First-principles data

At the HSE06 hybrid DFT level, W4ZnMg3O16 (C2) shows a ΔE_mix vs. P2/c ZnWO4 and P2/c MgWO4 of -0.179 meV/atom.